[r²SCAN+rVV10] HfCl4 adsorbed on hydroxylated m-ZrO2(-111), 4.5 bridging OH nm⁻², adsorbed as the whole molecule, 0.75 per square nanometre (remark: a bond of the surface opens): shortest bond length between an Cl atom of the adsorbate and an Zr atom of the surface = 2.79 Å, shortest bond length between an Hf atom of the adsorbate and an O atom of the surface = 2.10 Å, shortest H···Cl hydrogen-bond distance (surface O-H donor) = 2.09 Å, largest change in hafnium-chlorine bond length on adsorption = 0.249 Å